DFT results

| crystal | symmetry | case | theory | E_strain [meV per atom] | σ_shear [GPa] |
|---|---|---|---|---|---|
| BaBiO2I | I4mm | +6.75% shear strain between [100] and [001] | SevenNet-0 (machine-learned potential) | 0.050 | 0.066 |